Compound & Space group & System & Theory & Remark & Result \\
\hline
a-Si$_2$N$_2$O whose surface holds 1.7 NH$_2$, 3.4 OH and 3.4 NH per nm² & - & Hf atom (bonded to 4 Br, and to 2 N of the surface) of intact adsorbed HfBr4, 0.85 nm⁻² coverage & r²SCAN ΔSCF on r²SCAN+rVV10 geometries & its lab check passed, but had no case like this; one small patch, and a learned potential made the glass; the surface is metastable, as it has a lower form; its calibration, in a metal, may not carry over; less sure for a transition metal in a compound & Hf 4f7/2 BE (vs. E$_{vac}$ of the adsorbate-free surface, one-point calibration to experiment) 22.12 eV \\
silicon (100) surface in the 2×1 reconstruction with one hydrogen atom at each end of every dimer & - & etch step (*Si)2(*SiH)SiH + OH(g) → (*Si)2(*SiH)Si• + H2O(g) (OH• taking H), simulation cell of 1.18 nm² & HSE06-D3(BJ)//r²SCAN+rVV10 with a CCSD(T) cluster correction & this method missed its lab check on barriers; no saddle was found; semilocal DFT tends to lower or remove radicals' barriers & overall reaction barrier, taken as the greatest climb from any state to a later one on the energy profile including desorption 0.20 eV \\
Al1 N1 Ti2 & P6$_3$/mmc & migration of the Mn interstitial & r²SCAN & - & q$_{Bader}$(Mn) at the transition state -2.13 e; local magnetic moment on Mn in the transition state 3.11 μ_B; relaxation volume at the saddle point 12.2 Å3; d$_{min}$(Mn-Al) at the TS 2.26 angstrom; d$_{min}$(Mn-Ti) at the TS 2.69 angstrom \\
I(ads) on Rh(111) carrying 1.3 preadsorbed hfac ligands per square nanometre & - & 1.57 nm² cell, hfac: hexafluoroacetylacetonate & rev-vdW-DF2 & this method missed its lab check on clean surfaces; the clean surface's cell may differ in width & adsorption energy relative to that on the clean surface (positive = destabilized) -0.08 eV \\